Computed values

At the r²SCAN ΔSCF on r²SCAN+rVV10 geometries level, a Hf atom (in Cl3Hf; bonded to 3 Cl, and to 4 N of the surface) of the adsorbed product of the step N-H* + HfCl4 → N-HfCl3* + HCl on β-Si3N4 (0001) with surface densities of 6.0 nm⁻² for NH2 and 6.0 nm⁻² for NH (coverage 0.67 × 10¹⁴ cm⁻²) (remark: not checked against measurements; the product may have lower forms; less sure for a transition metal in a compound) shows an initial-state Hf 4f7/2 chemical shift referenced to Hf bonded to 4 Cl atoms in the free HfCl4 molecule of -2.48 eV.